Computed values

Q: What does transition-state theory on r²SCAN+rVV10 give for the reaction O-H* + HfCl4 → O-HfCl3* + HCl at a full inhibitor layer of benzotriazole (bound by benzotriazole + OH* → C6H4N3* + H2O; 2.1 per nm²) on a-SiO2 with a surface OH coverage of 4.1 per nm² (1.45 nm² cell, gas at 10 Pa) (remark: not checked against measurements; one patch of a glass that a learned potential made; the slab has a lower form; with estimated vibrations)?
A: The log10 of the net rate per site in s⁻¹, ignoring competing reactions (150 °C) is 2.5, the log10 of the net rate per site in s⁻¹, ignoring competing reactions (250 °C) is 2.4 and the log10 of the net rate per site in s⁻¹, ignoring competing reactions (350 °C) is 2.1.

Q: What does transition-state theory on rev-vdW-DF2//r²SCAN+rVV10 give for the reaction [C2H5O]* + Ru(EtCp)2 → EtCp* + [C2H5O]Ru(EtCp) (Ru(EtCp)2 = bis(ethylcyclopentadienyl)ruthenium) at a full inhibitor layer of ethanol (bound by EtOH + OH* → C2H5O* + H2O; 5.6 per nm²), less one molecule per cell, on Cu2O(100) with 5.6 bridging OH/nm² (model of native copper oxide) (1.43 nm² cell, gas at 10 Pa) (remark: not checked against measurements; from a constrained structure, not a true saddle; the final products' energy is unknown; with estimated vibrations)?
A: The log10 of the net rate per site in s⁻¹, ignoring competing reactions (150 °C) is -51.1, the log10 of the net rate per site in s⁻¹, ignoring competing reactions (250 °C) is -41.4 and the log10 of the net rate per site in s⁻¹, ignoring competing reactions (350 °C) is -34.8.

Task: estimate the transition-state theory on HSE06-D3(BJ)//r²SCAN+rVV10 result for the reaction Mo(CO)6 → MoC6O6(NH2)* (in which the surface's Si-N bond parts, with what it took from the surface in brackets) at a full inhibitor layer of 1,2,4-triazole (bound by triazole + NH2* → C2H2N3* + NH3; 3.4 per nm²) on non-crystalline Si3N4 with 4.3 surface NH2 and 4.3 surface NH per square nanometer (1.16 nm² cell, gas at 10 Pa) (remark: not checked against measurements; its edge-sharing tetrahedra may be unusually reactive; one patch of a glass that a learned potential made; the slab has a lower form; with estimated vibrations).
Answer: log10 of the net rate per site in s⁻¹, ignoring competing reactions (150 °C) -16.7, log10 of the net rate per site in s⁻¹, ignoring competing reactions (250 °C) -13.6 and log10 of the net rate per site in s⁻¹, ignoring competing reactions (350 °C) -11.5

Task: estimate the transition-state theory on r²SCAN+rVV10 result for the reaction Hf(NEtMe)4 → C12H31HfN4* + H* (by C-H scission; Hf(NEtMe)4 = tetrakis(ethylmethylamido)hafnium) at a full inhibitor layer of trimethoxy(propyl)silane (bound by Si(nPr)(OMe)3 → SiC5H13O2* + CH2O* + ½ H2; 2.0 per nm²), less one molecule per cell, on bare tungsten(110) (1.48 nm² cell, gas at 10 Pa) (remark: not checked against measurements; an unconfirmed saddle; assumes that the H is carried off; the reference layer relaxed to a lower form; with estimated vibrations).
Answer: log10 of the net rate per site in s⁻¹, ignoring competing reactions (150 °C) 3.6, log10 of the net rate per site in s⁻¹, ignoring competing reactions (250 °C) 1.7 and log10 of the net rate per site in s⁻¹, ignoring competing reactions (350 °C) 0.3

Q: What does transition-state theory on rev-vdW-DF2//r²SCAN+rVV10 give for the reaction RuCp2 → C10H9Ru* + H* (by C-H scission; RuCp2 = bis(cyclopentadienyl)ruthenium) at a full inhibitor layer of bis(dimethylamino)dimethylsilane (bound by SiMe2(NMe2)2 → SiC6H17N2* + ½ H2; 1.9 per nm²), less one molecule per cell, on bare ruthenium(0001) (1.57 nm² cell, gas at 10 Pa) (remark: not checked against measurements; assumes that the H is carried off; from a constrained structure, not a true saddle; the top may be a constrained point on the way into the layer; with estimated vibrations)?
A: The log10 of the net rate per site in s⁻¹, ignoring competing reactions (150 °C) is 4.2, the log10 of the net rate per site in s⁻¹, ignoring competing reactions (250 °C) is 4.1 and the log10 of the net rate per site in s⁻¹, ignoring competing reactions (350 °C) is 3.7.

Q: What does transition-state theory on r²SCAN+rVV10 give for the reaction [C5H7O2]* + Mo(NtBu)2(NMe2)2 → NMe2* + [C5H7O2]Mo(NtBu)2(NMe2)* (Mo(NtBu)2(NMe2)2 = bis(tert-butylimido)bis(dimethylamido)molybdenum) at a full inhibitor layer of acetylacetone (enol) (bound by Hacac → C5H7O2* + ½ H2; 3.4 per nm²) on pristine TiN(100) (1.78 nm² cell, gas at 10 Pa) (remark: not checked against measurements; from a constrained structure, not a true saddle; its electronic state is in doubt; the final products' energy is unknown; with estimated vibrations)?
A: The log10 of the net rate per site in s⁻¹, ignoring competing reactions (150 °C) is -57.8, the log10 of the net rate per site in s⁻¹, ignoring competing reactions (250 °C) is -48.1 and the log10 of the net rate per site in s⁻¹, ignoring competing reactions (350 °C) is -41.5.

Task: estimate the transition-state theory on optB88-vdW//r²SCAN+rVV10 result for the reaction [C5H7O2]* + Mo(NtBu)2(NMe2)2 → NMe2* + [C5H7O2]Mo(NtBu)2(NMe2)* (Mo(NtBu)2(NMe2)2 = bis(tert-butylimido)bis(dimethylamido)molybdenum) at a full inhibitor layer of acetylacetone (enol) (bound by Hacac + OH* → C5H7O2* + H2O; 3.6 per nm²), less one molecule per cell, on a-Al2O3 with a surface OH coverage of 7.2 per nm² (1.11 nm² cell, gas at 10 Pa) (remark: not checked against measurements; a lower path may exist; crowded by its periodic images; one patch of a glass that a learned potential made; the product can fall back, so it assumes a further step that takes 1 s; the slab has a lower form; with estimated vibrations).
Answer: log10 of the net rate per site in s⁻¹, ignoring competing reactions (150 °C) -24.6, log10 of the net rate per site in s⁻¹, ignoring competing reactions (250 °C) -22.9 and log10 of the net rate per site in s⁻¹, ignoring competing reactions (350 °C) -22.5

Q: What does transition-state theory on rev-vdW-DF2//r²SCAN+rVV10 give for the reaction [C4H10O3P]* + Mo(cht)(CO)3 → [C4H10O3P]Mo(cht)(CO)2* + CO (Mo(cht)(CO)3 = tricarbonyl(cycloheptatriene)molybdenum) at a full inhibitor layer of butylphosphonic acid (bound by BuPO3H2 → PC4H10O3* + ½ H2; 5.9 per nm²) on bare molybdenum(110) (1.54 nm² cell, gas at 10 Pa) (remark: not checked against measurements; from a constrained structure, not a true saddle; the final products' energy is unknown; with estimated vibrations)?
A: The log10 of the net rate per site in s⁻¹, ignoring competing reactions (150 °C) is -85.3, the log10 of the net rate per site in s⁻¹, ignoring competing reactions (250 °C) is -69.8 and the log10 of the net rate per site in s⁻¹, ignoring competing reactions (350 °C) is -59.3.